DFT results

Within rev-vdW-DF2, the reaction Al(CH3)2ClI* → Al(CH3)ClI* + CH3* on Al/Sc-terminated Al3Sc(111) (remark: a lower path, on which other bonds change too, may exist; the saddle is mainly another motion than the bond's breaking) is found to have a length of the breaking Al-C bond in the transition state of 2.71 Å, a ν_imag of the transition state (magnitude, slab frozen) of 80 cm⁻¹, a q_Bader(ads) at the TS of -0.91 e and a ZPE difference between transition state and initial state of -0.03 eV.

the migration of CH3CH(CH2)CH3 from adsorbed Al(CH3CH(CH2)CH3)(acac) onto the Al/Co-terminated CoAl(110) surface to leave adsorbed Al(acac) (acac: acetylacetonate) was studied in rev-vdW-DF2 (remark: an earlier saddle may be higher), where its length of the breaking Al-C bond in the transition state equals 3.23 Å, its ν_imag of the transition state (magnitude, slab frozen) equals 64 cm⁻¹, its q_Bader(ads) at the TS equals 0.46 e and its ZPE difference between transition state and initial state equals -0.02 eV.

the reaction AlCpI* → AlI* + (Cp)* on Al-terminated Al3Ta(110) was studied in rev-vdW-DF2, where its length of the breaking Al-C bond in the transition state equals 2.60 Å, its ν_imag of the transition state (magnitude, slab frozen) equals 78 cm⁻¹, its q_Bader(ads) at the TS equals -0.70 e and its ZPE difference between transition state and initial state equals -0.03 eV.

the reaction Al(CH3CH(CH2)CH3)(Cp)* → Al(Cp)* + CH3CH(CH2)CH3* on Al-terminated θ-CuAl2(001) was studied in rev-vdW-DF2 (remark: the path may not begin at the reactant's pose), where its length of the breaking Al-C bond in the transition state equals 2.52 Å, its ν_imag of the transition state (magnitude, slab frozen) equals 51 cm⁻¹ and its ZPE difference between transition state and initial state equals 0.02 eV.

the reaction Al(C2H5)* → Al* + C2H5* on Al-terminated RuAl(100) was studied in rev-vdW-DF2, where its length of the breaking Al-C bond in the transition state equals 3.08 Å, its ν_imag of the transition state (magnitude, slab frozen) equals 37 cm⁻¹, its q_Bader(ads) at the TS equals -0.86 e and its ZPE difference between transition state and initial state equals -0.02 eV.

the dissociation of adsorbed AlH(CH3)2 into adsorbed AlH(CH3) and CH3 on mixed Al/Ni-terminated NiAl(110) precovered with 12.8 aluminum atoms per nm² (lateral cell area: 0.94 nm²) was studied in rev-vdW-DF2 (remark: the surface itself rearranges), where its length of the breaking Al-C bond in the transition state equals 2.86 Å, its ν_imag of the transition state (magnitude, slab frozen) equals 70 cm⁻¹, its q_Bader(ads) at the TS equals -1.15 e and its ZPE difference between transition state and initial state equals -0.03 eV.

Within rev-vdW-DF2, the reaction Al(EtCp)* → Al* + (EtCp)* on Al/Ir-terminated IrAl(110) (remark: the saddle has no imaginary mode on a rigid slab) is found to have a length of the breaking Al-C bond in the transition state of 3.15 Å, a q_Bader(ads) at the TS of 0.82 e and a ZPE difference between transition state and initial state of -0.09 eV.

Al(CH3)Cl2* → AlCl2* + CH3* on Al-terminated γ-TiAl(110) was studied in rev-vdW-DF2, where its length of the breaking Al-C bond in the transition state equals 2.72 Å, its ν_imag of the transition state (magnitude, slab frozen) equals 72 cm⁻¹, its q_Bader(ads) at the TS equals -1.46 e and its ZPE difference between transition state and initial state equals -0.01 eV.

Within rev-vdW-DF2, the reaction Al(acac)(CH3)* → Al(acac)* + CH3* on Ni(111) (acac: acetylacetonate) (remark: the barrier may be too low, as DFT didn't follow the whole path) is found to have a length of the breaking Al-C bond in the transition state of 2.69 Å, a ν_imag of the transition state (magnitude, slab frozen) of 139 cm⁻¹, a q_Bader(ads) at the TS of 0.37 e and a ZPE difference between transition state and initial state of -0.03 eV.

Within rev-vdW-DF2, the reaction Al(Me-amd)(CH3)* → Al(Me-amd)* + CH3* on Ru(10-11) (Me-amd: N,N'-dimethylacetamidinate) is found to have a length of the breaking Al-C bond in the transition state of 2.60 Å, a ν_imag of the transition state (magnitude, slab frozen) of 155 cm⁻¹, a q_Bader(ads) at the TS of 0.32 e and a ZPE difference between transition state and initial state of -0.03 eV.

the reaction AlCpCl2* → AlCl2* + (Cp)* on Al-terminated Al3Ti(110) was studied in rev-vdW-DF2 (remark: the saddle has no imaginary mode on a rigid slab), where its length of the breaking Al-C bond in the transition state equals 2.36 Å, its q_Bader(ads) at the TS equals -1.28 e and its ZPE difference between transition state and initial state equals -0.03 eV.

the reaction Al(acac)(CH3)* → Al(acac)* + CH3* on Mo(111) (acac: acetylacetonate) was studied in rev-vdW-DF2, where its length of the breaking Al-C bond in the transition state equals 3.07 Å, its ν_imag of the transition state (magnitude, slab frozen) equals 190 cm⁻¹, its q_Bader(ads) at the TS equals -1.14 e and its ZPE difference between transition state and initial state equals -0.06 eV.